Calculated properties

Task: estimate the DFT-LDA result for WMoNi2 in Pm.
Answer: theoretical Eg 0.00 eV

Q: What does DFT (PBEsol) give for LaBi2O4Br in P4/mmm (+1.6% uniaxial strain along [100])?
A: The mean atomic volume is 18.1 Å³ per atom.

Task: estimate the r2SCAN meta-GGA result for BeCd2ZnSe4 in R3m.
Answer: hole eff. mass (directional harmonic avg.) 0.348 m_0

Q: What does r2SCAN meta-GGA give for CaAs2 in P21/m?
A: The formation energy from the elements is -0.86 eV/atom.